Computed values

Al2FeLiO6(010) (space group C2/m) (12.6 Å thick film) was studied in HSE06 (remark: not the ground state), where its CBM depth below vacuum equals 4.7 eV.
An ultrathin sheet of NiSn2F6 (space group P-3) (1 layer thick) was studied in LDA+U, where its CBM depth below vacuum equals 3.9 eV.
Within r2SCAN+D4, Zn2Cd2S3Se(11-20) (space group R3m) (10.0 Å thick film) is found to have a CBM depth below vacuum of 4.0 eV.
A (11-20)-oriented film of Cu2MgSe2 (approximately 8 Å thick, indexed in the ordered unit cell, with S on the outermost Se sites) was studied in PBEsol, where its CBM depth below vacuum equals 4.0 eV.
Ag2BaTe2(010) (space group Pnma) (4.6 Å thick film) was studied in HISS, where its CBM depth below vacuum equals 2.7 eV.
Zn5S2SeTe2(100) (space group I-4m2) (4.0 Å thick film) was studied in r²SCAN, where its CBM depth below vacuum equals 3.2 eV.
An ultrathin sheet of Cu2TeBr6 (space group R-3) (2L) was studied in HISS, where its CBM depth below vacuum equals 4.2 eV.
La2OSe2(110) (space group Cmc21) (12.0 Å thick film) was studied in r²SCAN, where its CBM depth below vacuum equals 3.2 eV.